Hf$_{15}$SnO$_{32}$ [Im$\bar{3}$m] | DFT (r2SCAN) | ρ 10.72 g/cc | energy relative to the most stable decomposition products 96 meV/atom